{"compound": "InGaAl2P2Sb2", "space_group": "Pm", "method": "HISS+SOC", "calculated Vickers hardness (empirical relation) [GPa]": 6.078, "v_L (polycrystal) [km/s]": 5.287, "transverse acoustic velocity v_T in polycrystalline form [km/s]": 3.011, "Debye characteristic temperature from elastic data [K]": 338.8}
{"compound": "GaAl3Sb2As2", "space_group": "Pmm2, no. 25", "method": "DFT-PBEsol", "calculated Vickers hardness (empirical relation) [GPa]": 5.139, "v_L (polycrystal) [km/s]": 4.932, "transverse acoustic velocity v_T in polycrystalline form [km/s]": 2.789, "Debye characteristic temperature from elastic data [K]": 312.5}
{"compound": "Al3In2P4Sb", "space_group": "P1", "method": "HISS", "calculated Vickers hardness (empirical relation) [GPa]": 6.688, "v_L (polycrystal) [km/s]": 5.966, "transverse acoustic velocity v_T in polycrystalline form [km/s]": 3.368, "Debye characteristic temperature from elastic data [K]": 388.5}
{"compound": "Sn2SiGe4C", "space_group": "Cm", "method": "DFT-PBEsol", "calculated Vickers hardness (empirical relation) [GPa]": 5.522, "v_L (polycrystal) [km/s]": 4.737, "transverse acoustic velocity v_T in polycrystalline form [km/s]": 2.592, "Debye characteristic temperature from elastic data [K]": 308.7}